Calculated properties

cubic Li (#225), (001) surface, 17.2 Å thin film by r2SCAN (remark: doubtful: it includes the strain energy of another functional's geometry) -> surface energy 0.50 J/m²